Simulation summary

W2SSeTe2 (P3m1), neutral W-on-Te antisite (site 2 of 2), 24-atom cell by r2SCAN+rVV10 => mean outward shift of the defect site's first shell of neighbours -0.169 Å, largest shift of a host atom 0.175 Å
ordered GeSb₂S₀.₅Te₃.₅ (Pm, #6), neutral Ge_Te (site 6 of 7), calculated in a cell of 28 atoms by r2SCAN+rVV10 => mean outward shift of the defect site's first shell of neighbours -0.170 Å, largest shift of a host atom 0.459 Å
Pd2Au3Cu (C2/m), neutral Pd vacancy (site 3 of 3), 36-atom cell by r2SCAN => mean outward shift of the defect site's first shell of neighbours -0.038 Å, largest shift of a host atom 0.069 Å
Sn2Si4C3Ge3 (Pm), neutral Ge vacancy (site 2 of 3), 24-atom cell by r2SCAN => mean outward shift of the defect site's first shell of neighbours -0.322 Å, largest shift of a host atom 0.484 Å
Bi₆AuPt (C2/m, #12), neutral V_Au, calculated in a cell of 32 atoms by r2SCAN => mean outward shift of the defect site's first shell of neighbours -0.162 Å, largest shift of a host atom 0.203 Å
Sc2InN3 (P4/mmm), neutral Sc vacancy (site 2 of 3), 48-atom cell by r2SCAN => mean outward shift of the defect site's first shell of neighbours 0.140 Å, largest shift of a host atom 0.191 Å
TaPt (P4/nmm), neutral Ta-on-Pt antisite, 32-atom cell by r2SCAN => mean outward shift of the defect site's first shell of neighbours 0.007 Å, largest shift of a host atom 0.143 Å
V6PtNi (Pm-3), neutral Pt vacancy, 32-atom cell by r2SCAN => mean outward shift of the defect site's first shell of neighbours -0.070 Å, largest shift of a host atom 0.074 Å
Si₄C₃Ge (Pm, #6), neutral C_Si (next to 3 C and 1 Ge), calculated in a cell of 32 atoms by r2SCAN (remark: doubtful: a reported test of magnetic order or of stability may not show what is said of it) => mean outward shift of the defect site's first shell of neighbours -0.233 Å, largest shift of a host atom 1.238 Å
ordered YPt₂Ge₁.₅Si₀.₅ (P-4m2, #115), neutral Si_Pt (site 2 of 3), calculated in a cell of 30 atoms by r2SCAN => mean outward shift of the defect site's first shell of neighbours 0.037 Å, largest shift of a host atom 0.326 Å
Zr12In3Ga (P4/mmm), neutral Zr vacancy (site 2 of 5), 32-atom cell by r2SCAN => mean outward shift of the defect site's first shell of neighbours -0.106 Å, largest shift of a host atom 0.198 Å
Al₇Au₃Ca (R-3c, #167), neutral V_Ca, calculated in a cell of 44 atoms by r2SCAN => mean outward shift of the defect site's first shell of neighbours -0.011 Å, largest shift of a host atom 0.044 Å
Pt₃SrSi₂ (P6₃/mmc, #194), neutral V_Sr, calculated in a cell of 36 atoms by r2SCAN => mean outward shift of the defect site's first shell of neighbours -0.021 Å, largest shift of a host atom 0.124 Å
InPd₄Sr (F-43m, #216), neutral Pd_In, calculated in a cell of 24 atoms by r2SCAN => mean outward shift of the defect site's first shell of neighbours -0.006 Å, largest shift of a host atom 0.140 Å
PdHfGe (P6₃mc, #186), neutral Ge_Pd, calculated in a cell of 36 atoms by r2SCAN => mean outward shift of the defect site's first shell of neighbours -0.048 Å, largest shift of a host atom 0.276 Å
PbBi3Fe3TiO12 (P1), neutral Bi vacancy (site 2 of 3), 40-atom cell by HSE06 (remark: not the ground state) => mean outward shift of the defect site's first shell of neighbours 0.261 Å, largest shift of a host atom 0.532 Å
Al₂NbZr₃C₂ (P3m1, #156), neutral Nb_Zr (site 1 of 3), calculated in a cell of 32 atoms by r2SCAN => mean outward shift of the defect site's first shell of neighbours -0.039 Å, largest shift of a host atom 0.157 Å
Pt₂Ir₂La₂P₃ (I-4m2, #119), neutral V_Pt, calculated in a cell of 36 atoms by r2SCAN => mean outward shift of the defect site's first shell of neighbours -0.007 Å, largest shift of a host atom 0.061 Å
Rh₆MgSiAs₃ (P-6m2, #187), neutral V_As, calculated in a cell of 33 atoms by r2SCAN => mean outward shift of the defect site's first shell of neighbours 0.009 Å, largest shift of a host atom 0.857 Å
Pt₃Ir₃Ti₂ (Pmmm, #47), neutral Ir_Pt (next to 6 Ir, 2 Pt and 4 Ti), calculated in a cell of 32 atoms by r2SCAN => mean outward shift of the defect site's first shell of neighbours -0.017 Å, largest shift of a host atom 0.033 Å
Al₉Co₂Y₃ (C2/m, #12), neutral Al_Y (12-fold site), calculated in a cell of 28 atoms by r2SCAN => mean outward shift of the defect site's first shell of neighbours -0.069 Å, largest shift of a host atom 0.158 Å
Nb4AlC2As (P-6m2), neutral As vacancy, 32-atom cell by r2SCAN => mean outward shift of the defect site's first shell of neighbours -0.006 Å, largest shift of a host atom 0.063 Å
HfCa₆S₈ (Fm-3m, #225), neutral V_S (6-fold site), calculated in a cell of 30 atoms by r2SCAN => mean outward shift of the defect site's first shell of neighbours -0.011 Å, largest shift of a host atom 0.013 Å
Sn₂MnSbO₈ (Cmmm, #65), neutral V_Sn, calculated in a cell of 24 atoms by r2SCAN => mean outward shift of the defect site's first shell of neighbours 0.139 Å, largest shift of a host atom 0.281 Å
Zn₃BaP₃ (Pm-3n, #223), neutral V_P, calculated in a cell of 28 atoms by r2SCAN => mean outward shift of the defect site's first shell of neighbours -0.273 Å, largest shift of a host atom 0.287 Å
ordered W₀.₅Mo₀.₅S₀.₅SeTe₀.₅ (P3m1, #156), neutral Se_Te (site 1 of 2), calculated in a cell of 48 atoms by r2SCAN+D3(BJ) => mean outward shift of the defect site's first shell of neighbours -0.033 Å, largest shift of a host atom 0.033 Å
Mg6ZnGa (C2/m), neutral Ga-on-Zn antisite, 32-atom cell by r2SCAN => mean outward shift of the defect site's first shell of neighbours 0.023 Å, largest shift of a host atom 0.027 Å
YSc2Hf3N6 (C2/m), neutral Hf-on-Sc antisite, 36-atom cell by r2SCAN => mean outward shift of the defect site's first shell of neighbours -0.019 Å, largest shift of a host atom 0.024 Å
La₈SiBi₅ (I-4, #82), neutral V_La (8-fold site), calculated in a cell of 28 atoms by r2SCAN => mean outward shift of the defect site's first shell of neighbours 0.021 Å, largest shift of a host atom 0.370 Å
ZnAg₄Pd₅ (P4/mmm, #123), neutral V_Pd (site 3 of 3), calculated in a cell of 40 atoms by r2SCAN => mean outward shift of the defect site's first shell of neighbours -0.040 Å, largest shift of a host atom 0.068 Å
AlZr₂C (R-3m, #166), neutral Zr_Al, calculated in a cell of 28 atoms by r2SCAN => mean outward shift of the defect site's first shell of neighbours -0.081 Å, largest shift of a host atom 0.210 Å
ordered BaGa₀.₅Al₀.₅ (R3m, #160), neutral V_Ga, calculated in a cell of 28 atoms by r2SCAN => mean outward shift of the defect site's first shell of neighbours 0.156 Å, largest shift of a host atom 0.156 Å